Compound & Space group & Case & Theory & Energy relative to the unstrained structure [meV per atom] & σ$_{uniaxial}$ (tensile > 0) [GPa] \\
\hline
Pt2 S1 Se1 & P$\bar{4}$m2 & ε_[110] = -1%, uniaxial & PET-OMAD-S (machine-learned potential) & 0.114 & -0.217 \\